Crystal	System	Functional	Remark	Result
polar orthorhombic Hf$_{0.5}$Zr$_{0.5}$O$_{2}$ (No. 29) with 3.12% of the anions replaced by N and 1.56% of the O sites vacant to balance charge	stress-free cell, one SQS of composition Hf$_{16}$Zr$_{16}$O$_{61}$N$_{2}$, uniform +P to -P reversal, polar ↔ spacer layers	DFT (PBEsol)	not checked against measurements	ferroelectric switching energy barrier 63.5 meV per formula unit; E$_{reversed}$ − E$_{initial}$ (dopants fixed in place) 35.3 meV per formula unit; ½ΔP on switching, c-axis component 52.1 μC cm⁻²
polar orthorhombic (Pca21) HfO2 with Sr on 3.12% of the cation sites and compensating vacancies on 1.56% of the O sites	(111) film at -3% biaxial strain, one quasi-random Hf31SrO63 cell, uniform polarization reversal through the tetragonal structure	r2SCAN+rVV10	not checked against measurements; the tetragonal structure is no minimum here, so the path may pass by others	ferroelectric switching energy barrier 63.0 meV per formula unit; E$_{reversed}$ − E$_{initial}$ (dopants fixed in place) 48.4 meV per formula unit; ½ΔP on switching, c-axis component 54.9 μC cm⁻²; spontaneous polarization along the film normal 33.1 μC cm⁻²
wurtzite AlN with Ga on 83.3% of the cation sites	stress-free, one quasi-random Ga40Al8N48 cell, uniform polarization reversal through the layered hexagonal structure	DFT-LDA	not checked against measurements	ferroelectric switching energy barrier 454.1 meV per formula unit; E$_{reversed}$ − E$_{initial}$ (dopants fixed in place) 0.0 meV per formula unit
Ni-substituted polar orthorhombic Hf$_{0.5}$Zr$_{0.5}$O$_{2}$ with Ni on 6.25% of cation sites and 3.12% of the O sites vacant to compensate it	zero pressure, single Hf$_{15}$Zr$_{15}$Ni$_{2}$O$_{62}$ SQS realization, lowest switching path found with all atoms free to move independently, 32 f.u.	DFT (PBEsol)	not checked against measurements; a structure wasn't relaxed in its final electronic state; an electronic state is unsure	ferroelectric switching energy barrier 22.1 meV per formula unit